{"compound": "In2GaAlAs4", "space_group": "#160", "method": "the study of doping limits (r2SCAN+rVV10, against HSE06's band edges)", "p-type doping limit above the VBM [eV]": -0.55, "n-type doping limit (E_CBM − E_F) [eV]": -0.70}
{"compound": "Pb2OIF", "space_group": "#67", "system": "against: water", "method": "G0W0@r2SCAN", "calculated G0W0 band gap [eV]": 3.50}
{"compound": "Ba3AuI5", "space_group": "#187", "system": "(30-31) facet", "method": "r2SCAN+rVV10", "E_surf [J m⁻²]": 0.3}
{"compound": "KNiVS4", "space_group": "#136", "method": "r2SCAN+U+rVV10", "mean atomic volume [Å3/atom]": 24}